Computed values

formula & symmetry & theory & volume per atom [Å^3/atom] \\
\hline
BaGa₃Si & I4mm & TM & 21.0 \\
BeZn₂S₃ & Imm2 & PBEsol & 17.4 \\